Simulation summary

Q: What does DFT-PBEsol give for tetragonal CsSc<sub>2</sub>OTe<sub>2</sub> (P4/mmm)?
A: The calculated density is 5.15 g cm⁻³, the formation energy ΔE<sub>cp</sub> relative to the most competing phases is -4 meV/atom and the total density of states (TDOS) at E<sub>F</sub> is 0.42 per eV per atom.

Task: estimate the DFT-r2SCAN result for the (01-13) surface of Zr16Si4C5N15 (P3m1).
Answer: surface energy 2.36 J/m2

Task: estimate the DFT-HSE06 result for cubic SrLa<sub>2</sub>O<sub>4</sub> (Fd-3m).
Answer: ΔE<sub>f</sub> -3.25 eV atom⁻¹

Q: What does DFT-HSE06 give for monoclinic Ba<sub>4</sub>WO<sub>7</sub> (P2<sub>1</sub>)?
A: The calculated smallest direct band-gap energy E<sub>g</sub>,dir is 4.28 eV, the calculated density is 6.50 g cm⁻³ and the formation energy ΔE<sub>cp</sub> relative to the most competing phases is 31 meV/atom.

Q: What does DFT-r2SCAN give for hexagonal NiAu<sub>2</sub>Tl<sub>3</sub>Bi<sub>3</sub>(10-10) (P-62m) (slab: large)?
A: The r²SCAN adsorption energy of H is 0.26 eV, the *CO adsorption energy ΔE from r2SCAN is -0.56 eV and the atomic hydrogen adsorption energy minus CO adsorption energy from the r²SCAN meta-GGA is 0.81 eV.

Task: estimate the DFT-r2SCAN result for monoclinic Ta<sub>2</sub>FeOsAl<sub>2</sub>(40-1) (C2/m).
Answer: vacuum work function 4.39 eV

Task: estimate the DFT-r2SCAN result for tetragonal ScPt<sub>5</sub>Ge(111) (P4/mmm).
Answer: surface energy 1.94 J/m2

Task: estimate the DFT-r2SCAN result for monoclinic In<sub>5</sub>Te(31-3) (Cm).
Answer: surface energy 0.30 J/m2